{"compound": "monoclinic MoW3Ge2Si6", "space_group": "C2/m, No. 12", "system": "V_Ge⁰ defect, 36-atom cell", "method": "r²SCAN", "mean outward shift of the defect site's first shell of neighbours [Å]": -0.045, "largest shift of a host atom [Å]": 0.174}
{"compound": "PtSi3As2", "space_group": "P1", "system": "Au substituting for Pt (site 2 of 2), 1 in 6", "method": "PBEsol", "substitution energy [eV]": 2.04}
{"compound": "SrSiO3", "space_group": "Pm-3m", "system": "Cu substituting for Si, 1 in 8", "method": "PBEsol", "remark": "doubtful: the moment doesn't fit the electron count, so bands are partly filled on this k-mesh", "net spin moment of the cell [μB]": 2.26, "largest spin moment on one atom [μB]": 0.946}
{"compound": "trigonal PtSnS2Te2", "space_group": "P3m1, No. 156", "system": "Cl_S defect (site 1 of 2), 1 in 8", "method": "r2SCAN+D3(BJ)", "substitution energy [eV]": -0.25}
{"compound": "zinc-blende gallium monoarsenide", "system": "Ir_Ga defect, 1 in 16", "method": "DD-RSH-CAM", "remark": "doubtful", "calculated gap between filled and empty levels [eV]": 0.000}
{"compound": "D019 Ir3W", "system": "Pt_Ir defect, 1 in 18", "method": "r²SCAN", "density of states within about 0.4 eV of the Fermi level [states/eV per atom]": 0.572}
{"compound": "tetragonal NiCo3Mn4(110) slab", "space_group": "P4/mmm, No. 123", "system": "10.0 Å film", "method": "r2SCAN+rVV10", "remark": "doubtful: it includes the strain energy of another functional's geometry", "surface energy [J/m2]": 2.69}
{"compound": "monoclinic InAl7Cu2Ag4", "space_group": "Cm, No. 8", "system": "far pair", "method": "r2SCAN+SOC", "remark": "doubtful: it includes the strain energy of another functional's geometry", "interaction energy of the pair (negative for attraction) [eV]": -0.138}
{"compound": "RuCo2CuAl4", "space_group": "I4/mmm", "system": "(100) surface, 3.9 Å film", "method": "PBEsol", "surface energy [J/m2]": 2.31}
{"compound": "trigonal HgCd3Te4(11-20) slab", "space_group": "P3m1, No. 156", "system": "11.5 Å film", "method": "r²SCAN", "ionization energy [eV]": 5.47}
{"compound": "FeAu5", "space_group": "C2/m", "method": "EAM (force field)", "volume [Å³/atom]": 16.0}
{"compound": "hexagonal Ni3Rh(0001) slab", "space_group": "P63/mmc, No. 194", "system": "4.1 Å film", "method": "r²SCAN", "surface energy [J/m2]": 1.98}
{"compound": "rhombohedral Pd3Ba8P", "space_group": "R-3m, No. 166", "system": "P_Pd⁰ defect, 24-atom cell, from the pure elements", "method": "HSE06", "remark": "doubtful: it includes the strain energy of another functional's geometry", "formation energy [eV]": -1.33}
{"compound": "monoclinic PtHf2Se3Te3", "space_group": "Cm, No. 8", "system": "two-dimensional crystal, 1 layer", "method": "HSE12s", "remark": "doubtful: this k-mesh is coarse for a metal", "electron affinity [eV]": 4.31}
{"compound": "monoclinic Y2C3N6", "space_group": "C2/m, No. 12", "system": "Er_Y defect, 25% Er", "method": "PBEsol", "lattice constant a [Å]": 14.11, "lattice constant b [Å]": 3.741, "lattice constant c [Å]": 5.211, "mean distance from the doped site to its 7 nearest neighbours [Å]": 2.402, "change in volume per atom [%]": -0.297}
{"compound": "trigonal SnLaMg", "space_group": "P31m, No. 157", "system": "V_La⁰ defect, 27-atom cell, from the pure elements", "method": "optB88-vdW", "remark": "doubtful: it includes the strain energy of another functional's geometry", "formation energy [eV]": 1.76}
{"compound": "cubic MgCa3Sr", "space_group": "Pm-3m, No. 221", "system": "Zn_Mg defect, 1 in 6", "method": "PBEsol", "density of states within about 0.4 eV of the Fermi level [states/eV per atom]": 1.099}
{"compound": "trigonal Ga2RuY6", "space_group": "P31m, No. 157", "system": "Ru_Ga⁰ defect, 27-atom cell, from the pure elements", "method": "SevenNet-0 (machine-learned potential)", "remark": "doubtful: it relaxed to a cell whose proportions differ from the given one's by over 8%", "formation energy [eV]": 0.48}
{"compound": "triclinic Sn2Ge2STe3", "space_group": "P-1, No. 2", "method": "SevenNet-0 (machine-learned potential)", "volume [Å³/atom]": 28.3}
{"compound": "Sn4Bi2P", "space_group": "R-3m", "method": "HISS", "density of states within about 0.4 eV of the Fermi level [states/eV per atom]": 0.331}
{"compound": "hexagonal ZnPtBa", "space_group": "P63/mmc, No. 194", "method": "PET-OMat-S (machine-learned potential)", "formation energy [eV/atom]": -0.65}
{"compound": "cubic FeSi (iron monosilicide)", "space_group": "Pm-3m, No. 221", "system": "Bi_Si defect, 1 in 16", "method": "r2SCAN-L", "remark": "doubtful: the average over energy may be far from the value at the Fermi level itself, and can even change the other way", "density of states within about 0.4 eV of the Fermi level [states/eV per atom]": 0.670}
{"compound": "cubic Cu6MgO8", "space_group": "Fm-3m, No. 225", "system": "Mg_Cu⁰ defect, 30-atom cell, from the pure elements", "method": "PET-OMAD-S (machine-learned potential)", "formation energy [eV]": -3.08}
{"compound": "monoclinic Ni4Pt4Ge5Si3", "space_group": "Cm, No. 8", "method": "PBEsol", "density of states within about 0.4 eV of the Fermi level [states/eV per atom]": 0.316}
{"compound": "orthorhombic GdScO3 (gadolinium scandium oxide)", "space_group": "Pnma, No. 62", "method": "optB88-vdW+U", "net magnetic moment [μB/atom]": 1.40}
{"compound": "Sr2CoPtO6", "system": "(100) film, about 8 Å thick", "method": "HSE06", "net magnetic moment [μB/atom]": 0.37}
{"compound": "tetragonal NiMnSrGe2(100) slab", "space_group": "I-4m2, No. 119", "system": "4.1 Å film", "method": "r²SCAN", "calculated band gap [eV]": 0.00}
{"compound": "tetragonal SnPtMg2(110) slab", "space_group": "P4/mmm, No. 123", "system": "4.4 Å film", "method": "r²SCAN", "mean distance to the nearest neighbour [Å]": 2.730, "distance between the film's outermost nuclei [Å]": 2.396, "shortest distance between two atoms [Å]": 2.618}
{"compound": "Ag6TeO8", "space_group": "R-3", "system": "neutral Ag vacancy, 30-atom cell", "method": "r²SCAN", "density of states within about 0.4 eV of the Fermi level [states/eV per atom]": 0.375}
{"compound": "HfZrGe2", "space_group": "R-3m", "system": "neutral Hf vacancy, 52-atom cell, from the pure elements", "method": "AM05", "remark": "doubtful: it includes the strain energy of another functional's geometry", "formation energy [eV]": 4.03}
{"compound": "orthorhombic Pb4Ca2Te2Se3S", "space_group": "Pmmm, No. 47", "method": "LAK", "mean electron effective mass [m_e]": 0.26}
{"compound": "rhombohedral Sn2CdZnO6", "space_group": "R32, No. 155", "method": "MACE-MPA-0 (machine-learned potential)", "formation energy [eV/atom]": -1.59}